Computed values

Task: estimate the HSE06 on r²SCAN geometries result for an In atom (bonded to 5 O; 2.97 Å from the defect) at an O vacancy holding two H (charge +2; as one H on metal and a hydroxyl; the missing O was bonded to 3 In; nearest metals In at 2.0 Å, In at 2.2 Å, In at 2.2 Å, Ga at 3.0 Å and Zn at 3.1 Å) in amorphous indium gallium zinc oxide with an atomic ratio of In:Ga:Zn = 4:2:3 (remark: such values missed their lab check, which had only other elements; a learned potential made the glass).
Answer: ¹¹⁵In NMR quadrupolar coupling parameter C_Q 214 MHz